Calculated properties

Calculations on the reaction O-H* + Ru(EtCp)2 → O-Ru(EtCp)* + EtCpH (Ru(EtCp)2 = bis(ethylcyclopentadienyl)ruthenium) at a full inhibitor layer of (dimethylamino)trimethylsilane (bound by SiMe3(NMe2) + H* → SiC3H9* + C2H7N; 2.7 per nm²) on a-Al2O3 with an OH site density of 7.2 sites/nm² (1.11 nm² slab cell, gas phase at 10 Pa) with transition-state theory on optB88-vdW//r2SCAN+rVV10 (remark: not checked against measurements; a higher saddle may lie on the way; from a constrained structure, not a true saddle; one patch of a glass that a learned potential made; the slab has a lower form; with estimated vibrations) yield a log10 of the net turnover frequency in s⁻¹ at 150 °C, neglecting competing reactions of -32.0, a log10 of the net turnover frequency in s⁻¹ at 250 °C, neglecting competing reactions of -26.3 and a log10 of the net turnover frequency in s⁻¹ at 350 °C, neglecting competing reactions of -22.5.
With transition-state theory on r2SCAN+rVV10, we obtain for the reaction [C8H11O2Si]* + Mo(CO)6 → [C8H11O2Si]Mo(CO)5* + CO at a full inhibitor layer of trimethoxy(phenyl)silane (bound by SiPh(OMe)3 + H* → SiC8H11O2* + CH4O; 2.1 per nm²) on a-SiO2 with an OH site density of 4.1 sites/nm² (1.45 nm² slab cell, gas phase at 10 Pa) (remark: not checked against measurements; one patch of a glass that a learned potential made; the slab has a lower form; with estimated vibrations) a log10 of the net turnover frequency in s⁻¹ at 150 °C, neglecting competing reactions of -7.8, a log10 of the net turnover frequency in s⁻¹ at 250 °C, neglecting competing reactions of -6.2 and a log10 of the net turnover frequency in s⁻¹ at 350 °C, neglecting competing reactions of -5.1.
Calculations on the reaction O-H* + Hf(MeCp)2Me2 → O-Hf(MeCp)2Me* + CH4 (Hf(MeCp)2Me2 = dimethylbis(methylcyclopentadienyl)hafnium) on OH/NH-covered β-Si3N4(0001), with 6.0 OH nm⁻² and 6.0 NH nm⁻² (1.50 nm² slab cell, gas phase at 10 Pa) with transition-state theory on r2SCAN+rVV10 (remark: this method missed its lab check on sticking probabilities; the slab has a lower form) yield a log10 of the net turnover frequency in s⁻¹ at 150 °C, neglecting competing reactions of 1.5, a log10 of the net turnover frequency in s⁻¹ at 250 °C, neglecting competing reactions of 0.9, a log10 of the net turnover frequency in s⁻¹ at 350 °C, neglecting competing reactions of 0.5 and a log10 of the net turnover frequency in s⁻¹ at 450 °C, neglecting competing reactions of 0.2.
Calculations on the reaction Hf(OtBu)4 → C16H35HfO4* + H* (by C-H scission; Hf(OtBu)4 = tetrakis(tert-butoxo)hafnium) at a full inhibitor layer of butanethiol (bound by BuSH → C4H9* + S* + ½ H2; 2.7 per nm²), less one molecule per cell, on clean (110) surface of tungsten (1.48 nm² slab cell, gas phase at 10 Pa) with transition-state theory on rev-vdW-DF2//r2SCAN+rVV10 (remark: not checked against measurements; assumes that the H is carried off; with estimated vibrations) yield a log10 of the net turnover frequency in s⁻¹ at 150 °C, neglecting competing reactions of -2.6, a log10 of the net turnover frequency in s⁻¹ at 250 °C, neglecting competing reactions of -3.5 and a log10 of the net turnover frequency in s⁻¹ at 350 °C, neglecting competing reactions of -4.1.
With transition-state theory on r2SCAN+rVV10, we obtain for the reaction [C4H4N]* + Ru(EtCp)2 → EtCp* + [C4H4N]Ru(EtCp)* (Ru(EtCp)2 = bis(ethylcyclopentadienyl)ruthenium) at a full inhibitor layer of pyrrole (bound by pyrrole → C4H4N* + ½ H2; 3.9 per nm²) on clean TiN(100) surface (1.78 nm² slab cell, gas phase at 10 Pa) (remark: not checked against measurements; from a constrained structure, not a true saddle; the constraint may raise the top; the product can fall back, so it assumes a further step that takes 1 s; with estimated vibrations) a log10 of the net turnover frequency in s⁻¹ at 150 °C, neglecting competing reactions of -31.7, a log10 of the net turnover frequency in s⁻¹ at 250 °C, neglecting competing reactions of -28.3 and a log10 of the net turnover frequency in s⁻¹ at 350 °C, neglecting competing reactions of -26.0.
With transition-state theory on HSE06-D3(BJ)//r2SCAN+rVV10, we obtain for the reaction C6H11O* + H2O → C6H12O + OH* at a full inhibitor layer of 3-hexyne (bound by hexyne + H* → C6H11*; 2.7 per nm²) on amorphous TiO2 with 4.1 OH per nm² (1.46 nm² cell, gas at 10 Pa) (remark: r2SCAN+rVV10 missed its lab check on layers' densities and losses; one patch of a glass that a learned potential made; the loss may only thin the layer) a log10 of the net turnover frequency in s⁻¹ at 150 °C, neglecting competing reactions of -1.9, a log10 of the net turnover frequency in s⁻¹ at 250 °C, neglecting competing reactions of -1.4, a log10 of the net turnover frequency in s⁻¹ at 350 °C, neglecting competing reactions of -1.1 and a log10 of the net turnover frequency in s⁻¹ at 450 °C, neglecting competing reactions of -0.9.
Calculations on the reaction [C4H9S]* + MoO2Cl2 → Cl* + [C4H9S]MoO2Cl at a full inhibitor layer of butanethiol (bound by BuSH + OH* → C4H9S* + H2O; 3.0 per nm²), less one molecule per cell, on hydroxylated (-111) surface of monoclinic ZrO2, with 4.5 bridging OH groups per nm² (1.33 nm² slab cell, gas phase at 10 Pa) with transition-state theory on rev-vdW-DF2//r2SCAN+rVV10 (remark: not checked against measurements; no saddle was found; the adsorbed product is only the whole precursor, with a bridging ligand; the products lie above the transition state; with estimated vibrations) yield a log10 of the net turnover frequency in s⁻¹ at 250 °C, neglecting competing reactions of 0.8, a log10 of the net turnover frequency in s⁻¹ at 400 °C, neglecting competing reactions of 4.1 and a log10 of the net turnover frequency in s⁻¹ at 550 °C, neglecting competing reactions of 4.1.
With transition-state theory on r2SCAN+rVV10, we obtain for the reaction GaMe3 → GaMe2* + Me* (GaMe3 = trimethylgallium) at a full inhibitor layer of butanethiol (bound by BuSH → C4H9S* + ½ H2; 5.9 per nm²), less one molecule per cell, on clean (110) surface of molybdenum (1.54 nm² slab cell, gas phase at 10 Pa) (remark: not checked against measurements; from a constrained structure, not a true saddle; the product can fall back, so it assumes a further step that takes 1 s; the top may be a constrained point on the way into the layer; with estimated vibrations) a log10 of the net turnover frequency in s⁻¹ at 150 °C, neglecting competing reactions of -5.8, a log10 of the net turnover frequency in s⁻¹ at 250 °C, neglecting competing reactions of -7.3 and a log10 of the net turnover frequency in s⁻¹ at 350 °C, neglecting competing reactions of -8.4.